| Compound | Symmetry | Case | Theory | Remark | K0 [GPa] | measured |
|---|---|---|---|---|---|---|
| HfZr3S8 | R-3m | - | SevenNet-0 (machine-learned potential) | - | 128 | - |
| AgCu3OS | R3m, no. 160 | - | MACE-MPA-0 (machine-learned potential) | doubtful: it relaxed to a cell whose proportions differ from the given one's by over 8% | 45 | - |
| Hf3Nb2Mo3N8 | Pm, no. 6 | - | PET-OMat-S (machine-learned potential) | - | 267 | - |
| ordered In0.6Ga0.4N | R3m, no. 160 | - | GGA-PBE | - | 135 | - |
| ordered In0.75Ga0.125Al0.125As | Pm, no. 6 | - | PET-OMAD-S (machine-learned potential) | - | 55 | - |
| ordered Cd0.6Hg0.4S0.8Se0.2 | R3m, no. 160 | - | PET-OMat-S (machine-learned potential) | - | 49 | - |
| Al6C3P2 | R-3m, no. 166 | - | MACE-MPA-0 (machine-learned potential) | - | 124 | - |
| Heusler LiPd2Ge | - | - | DFT-LDA | - | 157 | - |
| YScGe | I4/mmm, no. 139 | - | PET-OMat-S (machine-learned potential) | - | 67 | - |
| WZ GaAs | - | - | GGA-PBE | - | 61 | GaAs (F-43m): bulk modulus 75.3 GPa (298 K, adiabatic) |
| Mo4SSe3Te4 | P3m1 | - | PET-OMat-S+D3(BJ) (machine-learned potential) | - | 53 | - |
| SrMgB8 | Pmn2_1, no. 31 | - | MACE-MPA-0 (machine-learned potential) | - | 148 | - |
| GeSi13 | R3m, no. 160 | - | MACE-MPA-0 (machine-learned potential) | - | 85 | - |
| tetragonal TlTcO4 | - | - | DFT-LDA | - | 40 | - |
| CdHg6Se3Te4 | R3m | - | PET-OMat-S (machine-learned potential) | - | 36 | - |
| ZnReN2 | P63/mmc | - | PET-MAD-S 1.6 (machine-learned potential) | doubtful: it relaxed to a cell whose proportions differ from the given one's by over 8% | 260 | - |
| Ge4S4SeTe3 | R3m | - | PET-MAD-S 1.6 (machine-learned potential) | - | 34 | - |
| InAlP2 | P-4m2 | on the lattice of GaAlP2 | r²SCAN | - | 126 | - |
| WC-type TaC | - | - | PET-OMat-S (machine-learned potential) | - | 274 | TaC (rock salt, Fm-3m): bulk modulus 283 GPa (single crystal, from measured single-crystal elastic constants) |
| 1T-HfS2 | P-3m1 | - | rev-vdW-DF2 | - | 39 | bulk modulus 31.9 GPa |
| ZnO | R-3m, no. 166 | cell parameters taken from NiO | GGA-PBEsol | - | 301 | unstrained ZnO (P63mc): bulk modulus 143.6 GPa (ultrasonics) |
| ordered Mg0.2Hg0.2Zn0.6S | R3m, no. 160 | - | SevenNet-l3i5+D3(BJ) (machine-learned potential) | - | 68 | - |
| Fe2Co2PtAu3 | P4mm, no. 99 | - | EAM (force field) | - | 186 | - |
| ordered Cd0.25Hg0.25Zn0.5Se | P3m1, no. 156 | - | PET-OMAD-S (machine-learned potential) | - | 55 | - |